Calculated properties

DFT-LDA run on In4SiCS2 (space group I-42m) finished: aggregate compressional wave velocity V_P = 4.708 km/s, polycrystalline transverse sound velocity = 2.473 km/s, elastic-constant Debye temperature T_D = 289.0 K
r²SCAN run on TiCoRhAl (space group I-4m2) finished: aggregate compressional wave velocity V_P = 6.607 km/s, polycrystalline transverse sound velocity = 3.669 km/s, elastic-constant Debye temperature T_D = 513.4 K
PET-MAD-S 1.6 (machine-learned potential) run on In6NSb2PAs2 (space group Cm) finished: aggregate compressional wave velocity V_P = 3.915 km/s, polycrystalline transverse sound velocity = 2.001 km/s, elastic-constant Debye temperature T_D = 221.7 K
GGA-PBEsol run on Mn3BeSe4 (space group P-43m) (remark: not the ground state) finished: aggregate compressional wave velocity V_P = 4.296 km/s, polycrystalline transverse sound velocity = 1.943 km/s, elastic-constant Debye temperature T_D = 230.8 K, harmonic mean of the directional hole effective masses = 0.707 m_e